{"formula": "NiSb2F8", "sg": "C2/c", "xc": "r2SCAN+U", "electron band mass [mₑ]": 21.00}
{"formula": "CrNaAs2O7", "sg": "C2", "xc": "r2SCAN+U", "electron band mass [mₑ]": 2.10}
{"formula": "BiScF6", "sg": "R-3", "xc": "DFT-r2SCAN", "electron band mass [mₑ]": 1.10}
{"formula": "RbSrBr3", "sg": "R-3", "xc": "r2SCAN+rVV10", "electron band mass [mₑ]": 0.40}
{"formula": "PdSO3", "sg": "C2/m", "xc": "r2SCAN+rVV10", "electron band mass [mₑ]": 1.20}
{"formula": "BiErCl6", "sg": "C2", "xc": "r2SCAN+rVV10", "electron band mass [mₑ]": 5.40}
{"formula": "U2LaK3Te6", "sg": "C2/m", "xc": "r2SCAN+rVV10", "electron band mass [mₑ]": 0.53}
{"formula": "CrAgSrSe3", "sg": "P2_1/m", "xc": "DFT-r2SCAN", "electron band mass [mₑ]": 1.40}
{"formula": "Sc8Ni2BaO15", "sg": "Cmc2_1", "xc": "r2SCAN+U", "electron band mass [mₑ]": 28.00}
{"formula": "C13H20O5", "sg": "P2_1", "xc": "r2SCAN+rVV10", "electron band mass [mₑ]": 29.00}
{"formula": "C16H20MnN8O6", "sg": "P-1", "xc": "r2SCAN+rVV10", "electron band mass [mₑ]": 3.70}
{"formula": "Tl3PaU3S8", "sg": "R-3m", "xc": "r2SCAN+rVV10", "electron band mass [mₑ]": 0.55}
{"formula": "AuAgF5", "sg": "C2/c", "xc": "r2SCAN+rVV10", "electron band mass [mₑ]": 2.50}
{"formula": "RbAg2AsO4", "sg": "I-42m", "xc": "DFT-r2SCAN", "electron band mass [mₑ]": 0.33}
{"formula": "Ba4Ti3O10", "sg": "I4/mmm", "xc": "DFT-r2SCAN", "electron band mass [mₑ]": 0.73}
{"formula": "Cu2Sr2TeSF2", "sg": "P4mm", "xc": "DFT-r2SCAN", "electron band mass [mₑ]": 0.41}
{"formula": "CuCo4AlSe8", "sg": "F-43m", "xc": "DFT-r2SCAN", "electron band mass [mₑ]": 0.92}
{"formula": "Rb8As2Te", "sg": "Immm", "xc": "r2SCAN+rVV10", "electron band mass [mₑ]": 0.22}
{"formula": "TiFe2O4", "sg": "C2/c", "xc": "r2SCAN+U", "electron band mass [mₑ]": 1.60}
{"formula": "LaRbS2", "sg": "R-3m", "xc": "r2SCAN+rVV10", "electron band mass [mₑ]": 0.67}
{"formula": "Na2LaHoTe4", "sg": "P2/m", "xc": "r2SCAN+rVV10", "electron band mass [mₑ]": 0.52}
{"formula": "TmHo2Cs3Te6", "sg": "C2/m", "xc": "r2SCAN+rVV10", "electron band mass [mₑ]": 0.44}
{"formula": "C4H7O3N", "sg": "Pc", "xc": "r2SCAN+rVV10", "electron band mass [mₑ]": 3.00}
{"formula": "TlVS2O8", "sg": "P-3", "xc": "r2SCAN+U", "electron band mass [mₑ]": 9.60}
{"formula": "CrYb2Na3O6", "sg": "C2/m", "xc": "r2SCAN+U", "electron band mass [mₑ]": 27.00}
{"formula": "VBa2Br6", "sg": "P2_1/c", "xc": "r2SCAN+U+rVV10", "electron band mass [mₑ]": 13.00}
{"formula": "Ga4BaSb2O12", "sg": "I4/m", "xc": "DFT-r2SCAN", "electron band mass [mₑ]": 0.33}
{"formula": "IrPaCsO6", "sg": "Imma", "xc": "DFT-r2SCAN", "electron band mass [mₑ]": 1.00}
{"formula": "Y15LaO24", "sg": "C2", "xc": "DFT-r2SCAN", "electron band mass [mₑ]": 0.61}
{"formula": "Bi2O9Se2", "sg": "P-1", "xc": "DFT-r2SCAN", "electron band mass [mₑ]": 2.10}
{"formula": "Pb9As4S15", "sg": "R3m", "xc": "r2SCAN+rVV10", "electron band mass [mₑ]": 1.20}
{"formula": "Tl3CrBr6", "sg": "P21/c", "xc": "r2SCAN+U+rVV10", "electron band mass [mₑ]": 1.60}